the gas-phase ligand exchange SiF2(CH3)2 + Al(CH3)3 → SiF(CH3)3 + Al(CH3)2F / ωB97X-D3(BJ) / entropy change of the reaction at 298 K and 1 bar: 1.5 J/(mol K) / ΔZPVE from reactants to products: 3.1 kJ/mol